First-principles data

With PET-MAD-S 1.6+D3(BJ) (machine-learned potential), we obtain for SrCaIn2Al2TeSe7 [P1] a S-wave velocity of the polycrystalline material of 2.011 km s⁻¹ and a Debye temperature from elastic constants of 219.1 K. With EAM (force field), we obtain for Ta2TiW3Mo10 [Pmmm] a S-wave velocity of the polycrystalline material of 3.031 km s⁻¹ and a Debye temperature from elastic constants of 400.1 K. With PET-OMat-S (machine-learned potential), we obtain for CoPd5Cu6Sn4 [Fmmm] a S-wave velocity of the polycrystalline material of 1.770 km s⁻¹ and a Debye temperature from elastic constants of 240.4 K. Calculations on La4Al3Ga [C2/m] with DFT (r2SCAN) yield a S-wave velocity of the polycrystalline material of 2.498 km s⁻¹ and a Debye temperature from elastic constants of 277.4 K. Calculations on Al2SiGeO6 [P31m] with DFT (r2SCAN) yield a S-wave velocity of the polycrystalline material of 4.836 km s⁻¹ and a Debye temperature from elastic constants of 715.4 K. With MACE-MPA-0 (machine-learned potential), we obtain for RuIrCu3Al5 [Cm] a S-wave velocity of the polycrystalline material of 2.942 km s⁻¹ and a Debye temperature from elastic constants of 400.3 K. With PET-OMAD-S+D3(BJ) (machine-learned potential), we obtain for Mg2ZnV2O8 [C2/m] a S-wave velocity of the polycrystalline material of 4.098 km s⁻¹ and a Debye temperature from elastic constants of 615.8 K. Calculations on BeZnS2 [Pna21] with DFT (PBEsol) yield a S-wave velocity of the polycrystalline material of 3.679 km s⁻¹ and a Debye temperature from elastic constants of 478.9 K. With DFT (PBEsol), we obtain for Rb5TlCl2Br4 [Cm] a S-wave velocity of the polycrystalline material of 1.398 km s⁻¹ and a Debye temperature from elastic constants of 138.8 K. Calculations on Ti5Co4Al [P4/mmm] with DFT (r2SCAN) (remark: doubtful: it relaxed to a cell whose proportions differ from the given one's by over 8%) yield a S-wave velocity of the polycrystalline material of 3.663 km s⁻¹ and a Debye temperature from elastic constants of 504.8 K. Calculations on Ba3Sr3Ir3AlGa2 [Cm] with PET-OMat-S (machine-learned potential) yield a S-wave velocity of the polycrystalline material of 1.096 km s⁻¹ and a Debye temperature from elastic constants of 112.0 K. With PET-MAD-S 1.6 (machine-learned potential), we obtain for KNa2YBr5Cl [P1] a S-wave velocity of the polycrystalline material of 1.390 km s⁻¹ and a Debye temperature from elastic constants of 145.8 K. With DFT (r2SCAN), we obtain for Mg5ZrTa3 [Imm2] a S-wave velocity of the polycrystalline material of 2.735 km s⁻¹ and a Debye temperature from elastic constants of 329.1 K. Calculations on Mn3WFe2B4 [Amm2] with SevenNet-l3i5 (machine-learned potential) yield a S-wave velocity of the polycrystalline material of 3.381 km s⁻¹ and a Debye temperature from elastic constants of 538.0 K. With hybrid DFT (HSE06), we obtain for Be3HgTeS3 [R3m] a S-wave velocity of the polycrystalline material of 2.750 km s⁻¹ and a Debye temperature from elastic constants of 342.7 K. With SevenNet-0 (machine-learned potential), we obtain for Zn4CuAg3 [R-3m] a S-wave velocity of the polycrystalline material of 1.166 km s⁻¹ and a Debye temperature from elastic constants of 157.7 K. With DFT (PBEsol), we obtain for Ca12Sn3SiO4 [Im-3m] a S-wave velocity of the polycrystalline material of 3.721 km s⁻¹ and a Debye temperature from elastic constants of 439.3 K. With DFT (PBEsol), we obtain for B5PAs2Sb2 [Imm2] a S-wave velocity of the polycrystalline material of 4.535 km s⁻¹ and a Debye temperature from elastic constants of 605.8 K. With MACE-MPA-0 (machine-learned potential), we obtain for Hf2Zr6ON [Fm-3m] a S-wave velocity of the polycrystalline material of 2.505 km s⁻¹ and a Debye temperature from elastic constants of 313.1 K. Calculations on Y5AgSe3S [Cm] with PET-MAD-S 1.6 (machine-learned potential) yield a S-wave velocity of the polycrystalline material of 2.377 km s⁻¹ and a Debye temperature from elastic constants of 274.4 K. Calculations on Fe6Co2N [I4/mmm] with DFT (PBEsol) yield a S-wave velocity of the polycrystalline material of 3.354 km s⁻¹ and a Debye temperature from elastic constants of 510.2 K. Calculations on Ti3V3Pt2 [R32] with MACE-MPA-0 (machine-learned potential) yield a S-wave velocity of the polycrystalline material of 2.734 km s⁻¹ and a Debye temperature from elastic constants of 368.9 K. With MEAM (force field), we obtain for FeCoNi3 [Cm] a S-wave velocity of the polycrystalline material of 3.114 km s⁻¹ and a Debye temperature from elastic constants of 463.0 K. With DFT (r2SCAN), we obtain for Cd3Zn2Te3Se2 [Cm] a S-wave velocity of the polycrystalline material of 1.799 km s⁻¹ and a Debye temperature from elastic constants of 193.8 K. With SevenNet-l3i5+D3(BJ) (machine-learned potential), we obtain for MgZn5STe2Se3 [Pm] a S-wave velocity of the polycrystalline material of 1.847 km s⁻¹ and a Debye temperature from elastic constants of 213.4 K. Calculations on Ga4Ge2SeS [I-4] with SevenNet-0 (machine-learned potential) yield a S-wave velocity of the polycrystalline material of 1.512 km s⁻¹ and a Debye temperature from elastic constants of 176.9 K. Calculations on CdMgHg2S3Se [Pm] with PET-OMat-S+D3(BJ) (machine-learned potential) yield a S-wave velocity of the polycrystalline material of 1.646 km s⁻¹ and a Debye temperature from elastic constants of 187.4 K. Calculations on Y2RuFe3 [P63/mmc] with DFT (PBEsol) yield a S-wave velocity of the polycrystalline material of 2.329 km s⁻¹ and a Debye temperature from elastic constants of 311.6 K. With PET-OMat-S+D3(BJ) (machine-learned potential), we obtain for Ca2Bi2TeSe3Br2 [Cm] a S-wave velocity of the polycrystalline material of 1.501 km s⁻¹ and a Debye temperature from elastic constants of 159.3 K. With DFT (PBEsol), we obtain for La2Ir2ZnPd [C2/m] a S-wave velocity of the polycrystalline material of 1.956 km s⁻¹ and a Debye temperature from elastic constants of 246.7 K. With PET-OMat-S (machine-learned potential), we obtain for Ru3CuNiAl5 [Pm] a S-wave velocity of the polycrystalline material of 3.695 km s⁻¹ and a Debye temperature from elastic constants of 517.5 K. With DFT (PBEsol), we obtain for Ag2CdSiSSe3 [Cm] a S-wave velocity of the polycrystalline material of 1.723 km s⁻¹ and a Debye temperature from elastic constants of 200.6 K.